First-principles data

crystal & case & theory & remark & passivation energy relative to molecular O2 and N2, EF at Si mid-gap, negative when exothermic [eV] \\
\hline
N dangling bond, backed by two Si, with its N atom replaced by O, near the Si(001)/Si2N2O interface & 0.4 Å into the a-Si2N2O from interface 1 & HISS & one site in one model; not checked against measurements & -3.29 \\